Calculated properties

tetragonal WRhCu2 (P4/mmm) by HSE06 hybrid DFT => enthalpy of formation 0.4 eV per atom
monoclinic MgMoSe4 (P2/c) by vdW-DF2 => enthalpy of formation -0.5 eV per atom
cubic LiYPdSi (F-43m) by DFT (PBEsol) => enthalpy of formation -0.7 eV per atom
monoclinic CdHg2S3 (Cc) by PET-OMat-S (machine-learned potential) => enthalpy of formation -0.3 eV per atom
hexagonal Ca3BAsO3 (P63/mmc) by SevenNet-l3i5 (machine-learned potential) => enthalpy of formation -2.4 eV per atom
tetragonal ZrVSb (I4/mmm) by PET-MAD-S 1.6 (machine-learned potential) => enthalpy of formation -0.5 eV per atom
hexagonal Li3Ru (P63/mmc) by DFT-LDA (remark: doubtful) => enthalpy of formation 0.5 eV per atom
orthorhombic K2PdClBr3 (Amm2) by DFT-LDA => enthalpy of formation -1.5 eV per atom
tetragonal Y2RuSi2 (P4/mbm) by AM05 => enthalpy of formation -0.8 eV per atom
rhombohedral LiInSe2 (lithium selenoindate) (R-3m) by DFT (PBEsol) => enthalpy of formation -0.8 eV per atom
orthorhombic KNO2 (potassium nitrite) (Amm2) by DFT (PBEsol) => enthalpy of formation -1.0 eV per atom; vs experiment: KNO2 (rhombic): formation enthalpy = -88.39 kcal/mol (298 K)
monoclinic In3Ga4SbAs6 (Cm) by HSE06 hybrid DFT => enthalpy of formation -0.4 eV per atom